First-principles data

polar Pca2₁ Hf0.5Zr0.5O2 with cation-site fractions of 6.25% La and 3.12% W, stress-free, one quasi-random Zr15Hf14La2WO64 cell | r2SCAN+rVV10 | effective coordination number of W: 6.0 | mean interatomic distance from W to its bonded neighbors: 1.959 Å | effective coordination number of O: 3.3 | mean interatomic distance from O to its bonded neighbors: 2.134 Å
amorphous In-Ga oxide (In:Ga = 1:5), O atom (bonded to 1 In and 2 Ga; 3.77 Å from the defect) at interstitial H (charge -1; as H on metal; nearest metals Ga at 1.5 Å, Ga at 3.0 Å, Ga at 3.0 Å, Ga at 3.2 Å and Ga at 3.3 Å) | LAK on r2SCAN geometries (remark: such values missed their lab check; a learned potential made the glass; usually not the lowest form at this charge) | C_Q (e²qQ/h) of ¹⁷O: 4.99 MHz
amorphous In-Ga-Zn oxide (In:Ga:Zn = 10:1:1), O atom (bonded to 3 In; 3.32 Å from the defect) at an O vacancy (charge +2; the missing O was bonded to 2 In and 1 Zn; nearest metals Zn at 1.9 Å, In at 2.2 Å, In at 2.3 Å, In at 3.2 Å and In at 3.5 Å) | HSE06 on r2SCAN geometries (remark: such values missed their lab check; a learned potential made the glass) | C_Q (e²qQ/h) of ¹⁷O: 3.08 MHz
O migration toward the interior of NiAl at its Al/Ni-terminated (110) facet, the most weakly bound atom of an adsorbed layer of 5.7 O atoms/nm² (4 per cell), with the others left on the surface, from its most stable site on the surface to that up to 2.15 Å deep | r2SCAN+rVV10 on rescaled rev-vdW-DF2 geometries (remark: not checked against measurements; metastable, as a structure with another adatom moved lies lower; the saddle leads to a state with another adatom moved) | overall classical barrier height (ZPE excluded): 1.95 eV
Si-O scission by HF(aq) + H3O⁺(aq) in SiF3-OGa(OH)2(H2O) (Ga silicate cluster), 3 further explicit waters, etchant at 1 mol/L, its parts already together, associative path | ωB97M-V/SMD//B3LYP-D4 (remark: this method missed its lab check; the change with temperature is unreliable; the metal has fewer neighbors than in many solids, so may react far more easily than its film; the metal may hold too few waters; forms with a further bridge, which can be much lower, were left out) | Gibbs free energy of activation ΔG‡ at 80 °C for the greatest climb from the reactants or any previously reached minimum: 39.6 kJ mol⁻¹ | log10 of the reaction rate per bond in 1/s from the Eyring equation at 80 °C with the preassociated etchant complex at 1 M: 7.0
adsorbate-free Ru (0001) facet, Cl atom (in Cl4W; bonded to W, and to Ru of the surface; one of 3 alike) of reacted WCl6 (split into Cl4W (on Ru) and 2 × Cl (on Ru)), coverage 0.99 per nm² | r2SCAN on r2SCAN+rVV10 geometries (remark: other products may be lower) | Bader charge on Cl in the ground state: -0.50 e | Bader charge on Cl in the core-hole state, including the charge of the hole: -0.02 e | core-hole-induced increase in the adsorbate's Bader electron count (overestimates CT): 0.77 | CLS_max − CLS_min for Cl 2p3/2 over like atoms (initial state): 0.30 eV
diamond cubic Si, pair made of lithium at an interstitial site and a gold substitutional (Li_i–Au_Si), charge 0, C3v symmetry | HSE06 at r2SCAN's lattice (remark: the ground state's spin is unsure) | mean Li–Si distance over 3 neighbors of the defect Li atom in a 64-site cell with one k-point: 2.453 Å
clean p(2×2)-reconstructed Si0.5Ge0.5(100) surface with asymmetric dimers, Cl atom (bonded to Mo) of intact adsorbed MoO2Cl2, coverage 0.82 per nm² | r2SCAN ΔSCF on r2SCAN+rVV10 geometries (remark: not checked against measurements; one random arrangement of the alloy; at best metastable, as a reacted form is lower; less sure, as electrons probably drifted into a level that the hole pulls down) | Cl 2p3/2 binding energy shift relative to Cl bonded to Mo in gas-phase MoO2Cl2: -3.16 eV | final-state term of ΔBE(Cl 2p3/2) vs. gas-phase MoO2Cl2 (reference Cl bonded to Mo): -2.40 eV
amorphous In-Ga-Zn-O (In:Ga:Zn = 3:1:1), O atom (bonded to 2 In and 2 Zn; 2.96 Å from the defect) at an O vacancy (charge 0; the missing O was bonded to 3 In and 1 Zn; nearest metals In at 2.0 Å, In at 2.1 Å, Zn at 2.5 Å, In at 2.7 Å and Zn at 2.9 Å) | LAK on r2SCAN geometries (remark: such values missed their lab check; a learned potential made the glass; it may ionize in a larger cell) | C_Q (e²qQ/h) of ¹⁷O: 2.98 MHz
a 6-atom Pd cluster on W(110), with half a layer of O in threefold hollows (2×1), lowest form found, unreacted with the surface | PBEsol (remark: the same calculation in r2SCAN+rVV10 missed its lab check; a larger cell may hold a lower, longer shape; the flat form isn't level) | energy per atom to break the cluster up completely into isolated adatoms on the surface: -0.22 eV | per-atom energy with the bulk metal as zero: 0.46 eV | cluster binding energy per atom with respect to atoms in vacuum (> 0 if bound): 3.98 eV
adsorbate-free Co (0001) facet, C atom (in C6H14N; bonded to 3 H and C; one of 4 alike) of the adsorbed product of the step SiH3(NiPr2) → SiH3* + NiPr2*, coverage 1.19 per nm² | PBEsol ΔSCF on r2SCAN+rVV10 geometries (remark: not checked against measurements; the product may have lower forms) | vacuum-referenced C 1s binding-energy shift (work function of the adsorbate-free surface added) vs. gas-phase SiH3(NiPr2) (C bonded to 3 H and C): -0.82 eV
amorphous Ga2O3, O atom (neighbours Ga at 1.76 Å (which has 4 O), Ga at 1.83 Å (5 O)), defect-free, quenched sample 5, 1 eV broadening, energy scale calibrated to ZnO's measured peak | r2SCAN with a full core hole (remark: such values missed their lab check; a learned potential made the glass) | position of the 5th of 5 absorption peaks at the O K edge: 545.7 eV
gaseous Ta(OMe)4, name: tetramethoxotantalum | G0W0@ωB97X-D3(BJ)//ωB97X-D3(BJ) (remark: not checked against measurements) | vertical ionization energy from occupied level 7 (counted from the HOMO, degenerate levels as one): 14.6 eV | vertical ionization energy from occupied level 8 (counted from the HOMO, degenerate levels as one): 15.1 eV | vertical ionization energy from occupied level 9 (counted from the HOMO, degenerate levels as one): 15.3 eV | vertical ionization energy from occupied level 10 (counted from the HOMO, degenerate levels as one): 15.3 eV | vertical ionization energy from occupied level 11 (counted from the HOMO, degenerate levels as one): 15.7 eV | vertical ionization energy from occupied level 12 (counted from the HOMO, degenerate levels as one): 16.1 eV
4H-SiC (P63mc), P on C's site next to a vacancy of C, on the hexagonal site of C and the hexagonal site of C, net spin 1 μB at charge 0 and 0 μB at charge -1 | HSE06 (remark: one charge is never the lowest (negative U)) | mass-weighted atomic displacement between the relaxed 0 and -1 charge states: 2.74 amu^½ Å | maximum displacement of any atom between the q = 0 and q = -1 geometries: 0.45 Å
loss of one H atom from adsorbed SiH2F2 to the surface, forming SiHF2* and H*, on Si-terminated Mo5Si3(110) | rev-vdW-DF2 (remark: this method missed its lab check; the barrier may be too low, as DFT didn't follow the whole path; it probably has a faster way to split) | Ea from the adsorbed reactant: 0.03 eV | transition-state energy referenced to the vapour-phase reactant: -1.17 eV
a 6-atom Ir cluster on α-cristobalite SiO2(101) with 4.9 Cl per nm², lowest form found, unreacted with the surface | HSE06+D3(BJ)//r2SCAN+rVV10 (remark: the same calculation in r2SCAN+rVV10 missed its lab check; includes a change of depth between the clusters; rests on an intact structure that is metastable against reacting with the surface; the program warned about an electronic state) | energy cost of dividing into two surface-bound clusters with 4 and 2 atoms: 4.32 eV
amorphous In-Ga-Zn-O (In:Ga:Zn = 1:4:1), Ga atom (bonded to 4 O; to 5 O without the defect; 2.79 Å from the defect) at interstitial H (charge -1; as a hydroxyl; nearest metals Ga at 2.2 Å, Ga at 2.7 Å, Ga at 2.7 Å, Ga at 2.8 Å and In at 3.0 Å) | LAK on r2SCAN geometries (remark: such values missed their lab check; a learned potential made the glass; metals trap two of the electrons, and in HSE06 such forms are almost never as stable as charge +1; includes a lasting rearrangement of the glass) | NQCC C_Q for Ga-71: 28.4 MHz
oxygen vacancy (V_O) in amorphous indium silicon zinc oxide with In:Si:Zn = 3:1:2, mean over 3 sites with 2 In + 1 Zn around the O site, Fermi level at the conduction band minimum, against ½O2 | HSE06 (remark: a learned potential made the glass; not checked against measurements; some of its traps are shallow in r2SCAN, and may ionise in a larger cell) | energy required to form the defect in charge state 0: 3.05 eV
inelastic electron scattering off gas-phase BBr3(tetrahydrofuran) yielding the ion pair BBr2(tetrahydrofuran)⁺ + Br⁻, thf: tetrahydrofuran | CCSD(T)//ωB97X-D3(BJ) (remark: not checked against measurements) | minimum energy thermochemically required for the reaction at 0 K: 5.85 eV
a-In-Si-O (In:Si = 14:1) containing an H_i defect | r²SCAN (remark: a learned potential made the glass; not checked against measurements; the RPA puts such levels lower in energy; some of its traps are shallow in r2SCAN, and may ionise in a larger cell) | transition energy E(+1/-1), standard deviation over sites: 0.22 eV | site-to-site standard deviation of the +1/-1 thermodynamic transition level, allowing any energy-lowering hop in each charge state: 0.22 eV
In2O3 (amorphous), In atom (bonded to 6 O at 2.06 to 2.47 Å), defect-free, quenched sample 5 | LAK on r2SCAN geometries (remark: such values missed their lab check, which had only other elements; a learned potential made the glass) | QCC C_Q for In-115: 268 MHz
InP (F-43m, no. 216), Si_In at the In core of the perfect 60° dislocation, Burgers vector 1/2⟨110⟩, line along ⟨110⟩, glide plane (111), core structure: glide set, with a 5/7 ring and a single period, one defect per 16.7 Å of line | r²SCAN (remark: this method missed its lab check in Si; includes the potential of a charged line, which depends on the cell) | defect–dislocation interaction energy at defect charge q = +1, with attraction counted as positive: 0.62 eV
amorphous In-Zn-O with In:Zn = 1:3, O atom (bonded to 1 In and 2 Zn; to 1 In and 3 Zn without the defect; 2.91 Å from the defect) at interstitial H (charge -1; as a hydroxyl; nearest metals Zn at 2.2 Å, Zn at 2.4 Å, Zn at 2.5 Å, Zn at 2.5 Å and Zn at 2.6 Å) | r²SCAN (remark: such values missed their lab check; a learned potential made the glass; it may ionize in a larger cell; metals trap two of the electrons, and in HSE06 such forms are almost never as stable as charge +1) | C_Q (e²qQ/h) of ¹⁷O: 5.25 MHz | quadrupolar asymmetry parameter ηQ: 0.33
2HF-mediated cleavage of the Si–N bond in the SiO_xN_y cluster Si(OSiH3)2(NH2)–NHSiH3 in aqueous solution, 3 further explicit waters, etchant at 1 mol/L, its parts already together, associative path | r2SCAN-D4/SMD//B3LYP-D4 (remark: this method missed its lab check; in ωB97M-V/SMD it lies below a neighboring minimum, so is no barrier from that side) | free-energy change at 25 °C on going from the isolated reactants to the third transition state (formation of the Si-F bond): -21.5 kJ mol⁻¹ | Gibbs free energy of the fourth transition state (Si-N bond cleavage) relative to the separated reactants at 25 °C: -54.2 kJ mol⁻¹